Within DD-r²SCAN, the calcium-magnesium pair (Ca_{Al}–Mg_{Al}) in AlN (aluminum nitride) (charge-state-specific ground-state geometry) (remark: the spin is unsure; not checked against measurements) is found to have a relaxation volume for q = +1, EF at the VBM of 16.9 Å3, a relaxation volume in charge state +1 with the Fermi level at the conduction band minimum of 23.9 Å3, a ∂E^f/∂ε_biax, (001) plane, tensile ε > 0, q = +1, EF = VBM of -331 meV/% and a ∂E_form/∂ε for [100] uniaxial loading with free lateral relaxation, tensile strain positive, charge +1, Fermi energy at the VBM of -118 meV/%.

an adsorbed ruthenium cluster of 2 atoms on clean monoclinic WO3(001) (lowest-energy 3D or upright configuration) was studied in r²SCAN+rVV10 (remark: may include a change of the surface itself; an atom lies within the surface), where its minimum Ru–Ru distance within the cluster equals 2.24 Å, its min. distance to a surface oxygen atom equals 1.95 Å, its net atomic charge summed over the cluster, Bader method equals 1.41 e, its net Hirshfeld spin moment of the cluster equals 3.7 Bohr magnetons and its adhesion energy of the cluster to the support, without cluster relaxation energy (positive = attractive) equals 4.30 eV.

Within HSE06, an N vacancy near the interface of pseudomorphic Al0.5Ga0.5N on GaN(0001) (6.1 Å into the GaN from interface 2, the N face, (000-1), of GaN against Al0.5Ga0.5N, at a site bonded to 4 Ga) (remark: one site in one model) is found to have a net magnetic moment (spin only) in charge state +2 of 1 Bohr magnetons, a shortest Ga-Ga distance across the vacancy in charge state +2 of 3.50 Å and a largest atomic Hirshfeld spin population, on Ga, charge state +2 of 0.15 Bohr magnetons.

AlN (wurtzite), Fe content 25% of cation sites (fully relaxed Al36Fe12N48 supercell, one special quasi-random structure) was studied in HSE06 (remark: an electronic state is unsure), where its piezoelectrically stiffened longitudinal sound velocity along the c axis equals 9.81 km/s.

The ruthenium interstitial (Ru_{i}) in Al2AsSb [P-4m2] (ordered phase of the alloy) was studied in DD-RSH-CAM, where its shortest Ru–Al bond length, q = +2 equals 2.69 Å, its shortest Ru–Al bond length, q = +1 equals 2.63 Å and its shortest Ru–Al bond length, q = 0 equals 2.62 Å.

Within r²SCAN+rVV10, a single Ge adatom on clean InP(110) (remark: this method missed its lab check on barriers) is found to have a lowest-barrier direction's hop activation energy of 0.360 eV and a hopping diffusion barrier E_hop along the next-easiest direction after the easiest of 0.688 eV.

An O atom (bonded to 2 In and 1 Ga; 3.28 Å from the defect) at an O vacancy (charge +2; the missing O was bonded to 2 In and 2 Ga; nearest metals Ga at 2.4 Å, In at 2.5 Å, Ga at 2.6 Å, In at 2.9 Å and In at 3.6 Å) in amorphous oxide with a metal composition of In:Ga:Zn = 2:3:1 was studied in r2SCAN (remark: not checked against measurements; a learned potential made the glass; without the cell's charged background, about 0.2 eV higher per unit of positive charge; with the core hole its sign may differ), where its O 1s binding energy shift in the initial-state approximation, relative to the O mean in the pristine film equals -0.21 eV and its O 1s binding energy shift in the initial-state approximation, relative to the same atom without the defect equals 0.29 eV.

the exit-channel complex of the gas-phase MoOCl3 + SiCl3 → MoOCl2 + SiCl4 abstraction (triplet electronic state) was studied in ωB97X-D3(BJ), where its entropy minus the summed entropies of the isolated reactants, all at 1 bar and 298 K equals -173.5 J/(mol K), its q_Hirshfeld (first reactant fragment) equals -0.22 e and its spin density summed over the first reactant's atoms equals 1.97.

Within LAK on r²SCAN geometries, an O atom (bonded to 3 In; 2.69 Å from the defect) at an O vacancy holding one H (charge -1; as H on metal; the missing O was bonded to 2 In and 2 Ga; nearest metals In at 1.9 Å, Ga at 2.1 Å, In at 2.2 Å, Ga at 2.3 Å and Ga at 3.4 Å) in amorphous In-Ga mixed oxide with a molar In-to-Ga ratio of 2:1 (remark: such values missed their lab check; a learned potential made the glass; it may ionize in a larger cell; metals trap two of the electrons, and in HSE06 such forms are almost never as stable as charge +1; includes a lasting rearrangement of the glass) is found to have a ¹⁷O quadrupole coupling C_Q (eQV_zz/h) of 5.00 MHz.

Within r2SCAN, the silicon-vacancy pair (Si_{Hf}–V_{O}) in HfZrO4 (HZO) [Pc] (at an O site coordinated by 2 Hf and 2 Zr (mean distance 2.19 Å), magnetic moment 1 μB in charge state +1 and 0 μB in charge state 0, metastable configuration in charge state 0) (remark: one charge is never the lowest (negative U); such energies were too low in their lab check) is found to have a vertical emission energy for radiative capture of an electron by the defect in charge state +1 of 0.28 eV and a vertical photoionization energy for electron emission from charge state 0 of 1.85 eV.

The calcium-calcium pair (Ca_{Y}–Ca_{Y}) in cubic yttrium(III) oxide [Ia-3] (charge -1, spin 1/2, on the Y site with 6 O at a mean 2.28 Å and the Y site with 6 O at a mean 2.28 Å, about C1 symmetry, nucleus: O with 3 Y at 2.24 to 2.27 Å and 1 Ca at 2.38 Å, 2.98 Å from the atom with the most spin) was studied in DD-PBE0 on HSE06 geometries (remark: this charge is never the stable one), where its a_iso(¹⁷O) equals -5.11 MHz, its anisotropic part b of the ¹⁷O hyperfine interaction (A∥ = a_iso + 2b) equals -6.04 MHz, its ¹⁷O quadrupolar coupling constant CQ equals -1.50 MHz and its net spin within the atom's Voronoi cell equals 0.034 electrons.

Within optB86b-vdW on r²SCAN geometries, Zn migration by the vacancy mechanism in MoN [Pnma] (on Mo's site, paired with a vacancy of Mo, axes b < c < a) (remark: not checked against measurements; the perfect host can distort, which makes this less sure; a structure wasn't relaxed in its final electronic state) is found to have a binding energy of the solute–vacancy pair (positive values mean binding) of 0.30 eV.

perovskite SrHfO3:Zn,Ta (1 Zn_Hf + 2 Ta_Hf per 8 f.u.) (stress-free P-1 structure, most stable ordering found, pseudocubic frame with a ≤ b ≤ c) was studied in LDA (remark: the same calculation in PBEsol on the r2SCAN+rVV10 structure missed its lab check), where its ε∞ along a equals 4.58, its ε∞ (E ∥ b) equals 4.56 and its cc component of the high-frequency dielectric tensor ε∞ equals 4.58.

Within PBEsol, the Σ99 (771)[1-10] symmetric tilt grain boundary in fcc Cu (laterally clamped tension normal to the boundary at 0 K, bicrystal with 66 sites, least width 2.5 Å, boundary spacing 12 Å, 450 eV energy cutoff, clean bicrystal length as gauge length, tension counted positive) (remark: a lower structure of the boundary exists) is found to have a normal stress under 0% tensile strain of 0.5 GPa, a normal stress under 3% tensile strain of 6.1 GPa and a normal stress under 6% tensile strain of 9.9 GPa.

Within PBEsol ΔSCF on r²SCAN geometries, an added Al atom (bonded to 1 O at 1.82 Å, 1 C at 2.07 Å and 2 Al at 2.74 to 2.78 Å; in the electrode's outer plane) at Al on Ti's site (in the electrode's outer plane) in a stack of monoclinic HfO2(001) film with Ti3AlC(001) top and bottom electrodes (remark: atoms' shifts narrowly missed their lab check; one small model of the interface; the stack's own moments are left out; the frozen core made Al's shifts 12% off in test molecules) is found to have an Al 2p XPS chemical shift from the mean line of the electrode interior in the defect-free stack of 1.12 eV, an initial-state (IS) core-level shift ΔEIS of Al 2p, with the mean binding energy inside the electrode of the defect-free system taken as zero of 0.99 eV and a screening contribution to the Al 2p binding-energy shift, referenced to the average inside the electrode of the defect-free stack of 0.13 eV.

Within r2SCAN, an O atom (bonded to 3 Ga; 3.71 Å from the defect) at interstitial H (charge -1; as a hydroxyl; nearest metals Ga at 2.5 Å, In at 2.7 Å, Ga at 2.8 Å, Ga at 3.0 Å and In at 3.1 Å) in amorphous In-Ga mixed oxide with a molar In-to-Ga ratio of 1:2 (remark: such values missed their lab check; a learned potential made the glass; metals trap two of the electrons, and in HSE06 such forms are almost never as stable as charge +1) is found to have a ¹⁷O quadrupole coupling C_Q (eQV_zz/h) of 5.81 MHz and an asymmetry parameter η of the electric field gradient tensor of 0.19.

Within PBE0-D3(BJ)/SMD//B3LYP-D4, hydrolysis of the Si–O bond in SiF3-OZr(OH)3 (zirconium silicate cluster model) by water in aqueous solution (associative reaction in pure water with 3 more waters included explicitly) (remark: this method missed its lab check; the change with temperature is unreliable; the metal has fewer neighbors than in many solids, so may react far more easily than its film; the metal may hold too few waters; forms with a further bridge, which can be much lower, were left out) is found to have a log10 of the Eyring rate constant per bond (s⁻¹) in pure water at 80 °C of 5.6 and a log10 of the Eyring rate constant per bond (s⁻¹) in pure water at 160 °C of 6.9.

A silver-for-zinc substitution (Ag_{Zn}) in MgO2Zn [Pmc21] (ordered phase of the alloy) was studied in DD-RSH-CAM (remark: this method missed its lab check on levels), where its emission FWHM at room temperature for hole capture in charge state -1 equals 0.60 eV.

Within r2SCAN, a free-standing 0.94 nm diameter [110] nanowire of Al3Ti [I4/mmm] (D022 structure, 24 atoms per repeat, as Al18Ti6) (remark: this method missed its lab check on elements' work functions; magnetic here, unlike the bulk, perhaps spuriously) is found to have a work function of 4.05 eV.

The rhodium interstitial (Rh_{i}) in β-silicon nitride [P63/m] (charge 0, spin 1/2, about C1 symmetry, nucleus: N with 3 Si at 1.74 to 1.76 Å and 1 Rh at 2.43 Å, 2.43 Å from the atom with the most spin) was studied in PBEsol on HSE06 geometries, where its ¹⁴N isotropic hyperfine coupling constant equals 3.08 MHz, its ¹⁴N anisotropic hyperfine constant b (A∥ = a + 2b) equals 1.35 MHz, its CQ(¹⁴N) equals -1.33 MHz and its net spin within the atom's Voronoi cell equals 0.020 electrons.

the elementary step SiHI2* + * → SiI2* + H* on Mo5Si3(110) with Si termination was studied in harmonic transition-state theory on r²SCAN+rVV10//rev-vdW-DF2 (remark: the same calculation in rev-vdW-DF2 missed its lab check on barriers), where its log10 kf(200 °C) in s⁻¹ equals 6.2, its log10 kf(300 °C) in s⁻¹ equals 7.5, its log10 kf(400 °C) in s⁻¹ equals 8.4 and its log10(k_rev/s⁻¹) at 300 °C, per site at unit coverages equals 5.6.

Within r²SCAN-D4//ωB97X-D3(BJ), the gas-phase dissociative electron attachment e⁻ + NbCl5(NMe3) → NbCl4(NMe3)⁻ + Cl (remark: not checked against measurements) is found to have a thermochemical threshold Eth(0 K) of 0.87 eV.

H2O2-mediated oxidation of the Si–Si bond of Si(OH)3-Si(SiH3)(GeH3)2 (a molecular model of SiGe) in water (3 extra explicit H2O, [etchant] = 1 M, multistep oxidation pathway) was studied in ωB97M-V/SMD//B3LYP-D4 (remark: this method missed its lab check), where its gas-phase electronic energy component of the Gibbs free energy of activation at 25 °C equals -16.3 kJ mol⁻¹, its continuum solvation contribution to ΔG‡ at 25 °C equals 47.3 kJ mol⁻¹, its ΔZPVE term in ΔG‡ (25 °C) equals 3.9 kJ mol⁻¹, its thermal enthalpy correction to ΔG‡ (excluding ZPE) at 25 °C equals -4.3 kJ mol⁻¹ and its −TΔS‡ at 25 °C equals 64.8 kJ mol⁻¹.

Within r2SCAN, Zn_i point defect near the interface of a-HfO2 on a-In3GaZn2O8 (0.2 Å into the amorphous HfO2 from interface 2, bonded to 4 O at charge +2) (remark: one site in one model; shallow levels aren't counted) is found to have a thermodynamically stable charge state for all Fermi levels in the gap of amorphous In3GaZn2O8 of 2 e.

Within RPBE//r²SCAN+rVV10, the reaction Al* + 3 F* + 3 CH3COOH(g) → Al vacancy + Al(CH3COO)3(g) + 3 HF(g) at a top Al atom (originally bonded to 6 F) on 6-fold site of α-AlF3(01-12) (A = 1.92 nm² per surface cell) (remark: r2SCAN+rVV10 missed its lab check on which materials etch) is found to have an energy change of the overall reaction per etched atom of 3.49 eV.

Within r²SCAN on HSE06 geometries, a vanadium-for-magnesium substitution in MgO (magnesia) (charge +2, spin 1/2, about D4h symmetry, nucleus: O with 1 V at 1.99 Å and 5 Mg at 2.13 to 2.27 Å, 1.99 Å from the atom with the most spin, mean of 4 alike) (remark: in a test radical the isotropic part was over 25% off the all-electron value) is found to have an a_iso(¹⁷O) of -2.78 MHz and an anisotropic part b of the ¹⁷O hyperfine interaction (A∥ = a_iso + 2b) of -5.25 MHz.

Within r2SCAN, an O atom (bonded to 1 In, 1 Ga and 1 Zn; 2.66 Å from the defect) at interstitial H (charge -1; as H on metal; nearest metals Ga at 1.6 Å, In at 2.2 Å, Zn at 2.6 Å, Zn at 2.7 Å and Ga at 3.6 Å) in amorphous oxide with a metal composition of In:Ga:Zn = 1:1:2 (remark: not checked against measurements; a learned potential made the glass; usually not the lowest form at this charge; includes a lasting rearrangement of the glass; without the cell's charged background, about 0.2 eV higher per unit of positive charge; with the core hole its sign may differ) is found to have an O 1s binding energy shift in the initial-state approximation, relative to the O mean in the pristine film of -0.17 eV and an O 1s binding energy shift in the initial-state approximation, relative to the same atom without the defect of 0.10 eV.

the gas-phase abstraction Rh(EtCp)(chd) + Br → Rh(cyclo[C(CHCH3)CHCHCHCH])(chd) + HBr (chd: 1,3-cyclohexadiene) was studied in PW6B95-D3(BJ)//ωB97X-D3(BJ) (remark: the same calculation in ωB97M-V missed its lab check on transition metals' reaction enthalpies), where its enthalpy of reaction at 298 K equals 0.3 kJ mol⁻¹.

Within r²SCAN+rVV10, the reaction O-H* + SiCl4 → O-SiCl3* + HCl (first ligand exchange) on hydroxylated bixbyite In2O3(111), with 3.4 bridging OH per nm² (1.78 nm² cell) (remark: not checked against measurements) is found to have an energy of the separated products relative to the separated reactants of -1.05 eV, a reaction energy ΔE from non-interacting reactants to adsorbed products, desorption not included of -1.44 eV and a desorption energy of the gaseous byproduct of 0.39 eV.

Within rev-vdW-DF2, an ordered monolayer of the carboxylic acid C12H25NO2 (R-COOH → RCOO* + H*, R = 11-aminoundecyl, H* on a surface anion) on adsorbate-free rutile-type TiO2(110) (molecular coverage 3.49 nm⁻², 2 per periodic cell) (remark: not checked against measurements; sensitive to the slab's thickness; protons moved, so the layer isn't quite the equation's product) is found to have a SAM formation energy per molecule vs the unfunctionalized surface and gas-phase precursor (negative if exothermic) of -2.58 eV and a ΔE_rxn per unit area (vs uncoated surface + gas, negative if exothermic) of -9.0 eV/nm².

the reaction Co(tmeda)Cl2* → CoCl2* + tmeda* on Co/Si-terminated CoSi2(110) (tmeda: tetramethylethylenediamine) was studied in r²SCAN+rVV10//rev-vdW-DF2 (remark: the same calculation in rev-vdW-DF2 missed its lab check; the path may rise further; only an estimate, as no saddle converged), where its activation energy (Ea) relative to the adsorbed reactant state equals 0.33 eV and its transition-state energy referenced to the vapour-phase reactant equals -1.55 eV.

a polar Pca2_1 ZrO2(001) slab between the (110) faces of two molybdenum electrodes shorted together (8 cation planes thick, bcc Mo strained to fit the film, abrupt single-domain model, polarization counted from cubic fluorite, with 1/2 F added for each outermost cation at its top interface) was studied in LDA on r²SCAN+rVV10 geometries (remark: not checked against measurements; such voltages were far off in lab checks, mostly with the wrong sign), where its built-in potential at zero displacement field (top minus bottom electron barrier) equals 0.09 V.